First-principles data

When Pt substituting for Pd (next to 4 Pd and 8 V) in V2Pd3 [I4/mmm] (1 in 15) is calculated with AM05 (remark: doubtful: it includes the strain energy of another functional's geometry), the substitution energy E_sub is -0.78 eV. We ran PET-OMat-S+D3(BJ) (machine-learned potential) on Br_Se (site 3 of 4) in ordered Hf0.75Ti0.25Se2 [P-3m1] (1 in 24) and found that its substitution energy E_sub is -0.82 eV. We ran PET-OMat-S (machine-learned potential) on Ni_Pt (next to 5 Al and 7 Pt) in Al3Pt5 [Pbam] (1 in 20) and found that its substitution energy E_sub is 0.39 eV. When Zn substituting for Ni in MgScNi4 [F-43m] (1 in 16) is calculated with MS0 (remark: doubtful: it includes the strain energy of another functional's geometry), the substitution energy E_sub is 0.04 eV.